Pnma PtSi(101) on Pm-3m MgPd(110) by r2SCAN+rVV10 → ideal work of separation (W_sep) 2.58 J/m2, shortest distance across the interface 2.40 Å, contact potential difference Φ(PtSi) − Φ(MgPd) 0.87 eV
Pnma MoO3(100) on Fd-3m C(110) by r2SCAN+rVV10 → shortest distance across the interface 1.39 Å
orthorhombic NiSi (001)/rutile-type CoF2 (110) by r2SCAN+rVV10 with HSE06 band edges (remark: this method failed a lab check: a barrier's change between two metals on one substrate) → n-type Schottky barrier height 2.33 eV, p-type Schottky barrier height 2.63 eV
C2/m TaSb2(001) on I4/mmm Ba2ZnN2(110) by r2SCAN+rVV10 with HSE06 band edges (remark: this method failed a lab check: a barrier's change between two metals on one substrate) → n-type Schottky barrier height -0.03 eV, p-type Schottky barrier height 1.22 eV
Mo (110)/Nb2C (01−12) (anti-CdI2 type) interface by r2SCAN+rVV10 → separation work 4.05 J/m2, work of adhesion (limited to the metal's work of cohesion) 4.05 J/m2, angle of contact 78 degrees, interfacial separation 1.93 Å
a-Ca2Y2O5 on GaN by r2SCAN with hybrid band edges (remark: a learned potential made the glass) → valence-edge offset (hole barrier) 0.652 eV
film of hexagonal NbN (10-10) on orthorhombic GeAsSe (001) by r2SCAN+rVV10 → shortest distance across the interface 3.15 Å, interface dipole potential 0.03 eV
film of orthorhombic SiSe2 (010) on rhombohedral CuFeO2 (01-12) by r2SCAN+rVV10 → ideal work of separation (W_sep) 0.33 J/m2, shortest distance across the interface 2.91 Å, interface dipole potential -0.49 eV
film of orthorhombic ScAlN2 (010) on cubic Ir (100) by r2SCAN+rVV10 (remark: an idealized interface; this method failed its lab check) → clamped-ion interfacial 1/C -1.2 m²/F, additional equivalent oxide thickness (EOT) with clamped ions -0.4 Å
Pd(111) on YPO4(100) (zircon structure) by r2SCAN+rVV10 with HSE06 band edges → n-type Schottky barrier height 4.27 eV
Pt2Ga3 on AlGaN2(10-10) by r2SCAN meta-GGA → energy per unit interface area 1.40 J/m2
film of hexagonal BN (0001) on layered LiNbO2 (0001) by r2SCAN+rVV10 → ideal work of separation (W_sep) 0.40 J/m2, shortest distance across the interface 2.38 Å, interface dipole potential -0.22 eV
Pm-3m LaPb3(111) on P63mc InN(0001)A by r2SCAN+rVV10 with HSE06 band edges (remark: this method failed a lab check: a barrier's change between two metals on one substrate) → n-type Schottky barrier height -0.45 eV, p-type Schottky barrier height 1.13 eV
film of L12 TmIn3 (100) on orthorhombic Si2CN4 (100) by r2SCAN+rVV10 → shortest distance across the interface 2.15 Å, interface dipole potential -0.97 eV
Fm-3m CaTe(100) on P-3m1 HfS2(0001) by r2SCAN+rVV10 with HSE06 band edges → ΔE_v (CaTe relative to HfS2) 1.84 eV, ΔE_c (CaTe relative to HfS2) 2.02 eV
Ga0.4375Al0.5625N/Ga0.625Al0.375N heterojunction grown on GaN(0001) by HSE06+SOC (remark: this method failed a lab check: barrier for holes) → ΔE_v (Ga0.4375Al0.5625N relative to Ga0.625Al0.375N) -0.127 eV